monoclinic HfO₂, Lu-Cu pair (Lu_Hf–Cuᵢ), ground-state configuration in each charge state
functional: HSE06
remark: not checked against measurements
relaxation volume for q = +1, EF at the VBM: 11.3 Å³
relaxation volume at charge +1, Fermi level at the bottom of the conduction band: 11.4 Å³

4H-SiC [P6₃mc, hexagonal], Sc-C pair (Sc_Si–Cᵢ), ground-state configuration in each charge state
functional: HSE06
remark: not checked against measurements
relaxation volume for q = -1, EF at the VBM: 19.5 Å³
relaxation volume at charge -1, Fermi level at the bottom of the conduction band: 19.1 Å³
dE_f/dε_∥ ((001) biaxial strain, tension positive, charge state -1, EF = E_VBM): -630 meV/%
strain derivative of the defect formation energy for uniaxial stress along [100] (tensile strain positive), charge state -1, EF at the VBM, minimum over defect orientations: -296 meV/%
strain coefficient of the formation energy (tension positive) for uniaxial loading along [100] with free lateral relaxation, most positive over orientations, charge -1, Fermi level at EV: -156 meV/%

beta-Ga₂O₃, Cd on the Ga site (Cd_Ga), ground-state configuration in each charge state
functional: DD-r2SCAN
remark: not checked against measurements
defect relaxation volume for q = 0: 10.7 Å³

sapphire (Al₂O₃), Y-H pair (Y_Al–Hᵢ), ground-state configuration in each charge state
functional: r2SCAN
remark: not checked against measurements
relaxation volume for q = -1, EF at the VBM: 18.4 Å³
relaxation volume at charge -1, Fermi level at the bottom of the conduction band: 10.5 Å³
dE_f/dε_∥ ((001) biaxial strain, tension positive, charge state -1, EF = E_VBM): -656 meV/%
strain derivative of the defect formation energy under uniaxial tension along [100], charge state -1, Fermi level at the VBM: -232 meV/%